Compound; Space group; System; Method; Remark; Specific surface energy [J/m²]
V7Ge; I4/mmm; (100) surface, 4.2 Å thick; HSE06; doubtful: it includes the strain energy of another functional's geometry; 2.40
AuCu2Zn; I4/mmm; (100) surface, 3.8 Å thick; GGA-PBEsol; -; 1.47
LaRhNiSnSb; P4/nmm; (100) surface, 8.8 Å thick; LDA; doubtful: it includes the strain energy of another functional's geometry; 1.27
ScZr2Au6; C2/m; (100) surface, 4.3 Å film; GGA-PBEsol; -; 1.84
AuAg3; Cmcm; (001) surface, 4.7 Å thick; BLYP; doubtful: it includes the strain energy of another functional's geometry; 0.45
CaFeCoC2; I-4m2; (100) surface, 5.1 Å thick; LDA; doubtful: it includes the strain energy of another functional's geometry; 2.61
ScRu4Sn6; I-42m; (001) surface, 14.6 Å thick; TM; doubtful: it includes the strain energy of another functional's geometry; 1.73
ScAg8Zn2; C2/m; (110) surface, 11.9 Å thick; r²SCAN; -; 1.25
Pd2AuCuSn4; P-3m1; (11-20) surface, 10.3 Å film; GGA-PBEsol; -; 1.01
TiTaNb2C3; R3m; (11-20) surface, 6.2 Å thick; GGA-PBEsol; -; 3.57
Y4CuIn; P21/m; (010) surface, 10.4 Å film; r²SCAN+SOC; doubtful: it includes the strain energy of another functional's geometry; 1.19
LaRu2GeSi; I4mm; (100) surface, 8.5 Å film; r²SCAN; -; 2.00
CuAsSe; Pnma; (100) surface, 17.4 Å film; HSE06; doubtful: it includes the strain energy of another functional's geometry; 0.27
UPb2TeO8; P2_1/c; (001) surface, 11.9 Å thick; MACE-MPA-0 (machine-learned potential); -; 0.49
SrZn; Pnma; (001) surface, 6.2 Å thick; r²SCAN; -; 0.55
ZrCuSn; P6_3mc; (11-20) surface, 4.4 Å thick; r²SCAN; -; 1.37
Ir2NiCu2Al5; Amm2; (010) surface, 8.3 Å thick; MACE-MPA-0 (machine-learned potential); -; 1.37
Ca5Pb3; P63/mcm; (10-11) surface, 13.0 Å film; r²SCAN; -; 0.63
Ni5Ga2Sb; I4/mmm; (100) surface, 5.6 Å thick; GGA-PBEsol; -; 1.65
Mn3B2; P4/mbm; (101) surface, 5.1 Å thick; HSE06; doubtful: it includes the strain energy of another functional's geometry; 2.34
fcc ruthenium metal; -; (110) surface, 4.0 Å thick; EAM (force field); -; 2.90
Nb4GeC2Sb; P-6m2; (11-20) surface, 8.2 Å thick; vdW-DF2; doubtful: it includes the strain energy of another functional's geometry; 1.59
Sr2Ca2In2N; I4_1/amd; (110) surface, 5.5 Å thick; HSE06; doubtful: it includes the strain energy of another functional's geometry; 0.82
ZnAl3; C2/m; (010) surface, 7.0 Å thick; r²SCAN; -; 0.98
NaZnAsO4 (sodium zinc arsenate); I-4; (100) surface, 7.7 Å thick; GGA-PBEsol; -; 0.61
MnFe4Ni; Amm2; (010) surface, 8.5 Å thick; r²SCAN; doubtful; 2.30
Li2BrI; I-42d; (110) surface, 10.7 Å thick; r²SCAN+D4; doubtful: it includes the strain energy of another functional's geometry; 0.21
Zn2CdS3; Cmc2_1; (110) surface, 5.8 Å thick; GGA-PBEsol; -; 0.49
AlB2N2P; I-4m2; (100) surface, 5.9 Å film; r²SCAN; doubtful: the cells may differ in a second way, such as a distortion that only some of them made, so their differences needn't come from the stated change; 0.95
Zr2N2Se; P63/mmc; (10-11) surface, 9.2 Å film; HISS; doubtful: it includes the strain energy of another functional's geometry; 1.83
YTi6Sn4; R-3m; (10-11) surface, 9.6 Å thick; PET-OMat-S (machine-learned potential); -; 1.46
Cs2NaTiBr6; Fm-3m; (110) surface, 7.7 Å thick; GGA-PBEsol; -; 0.16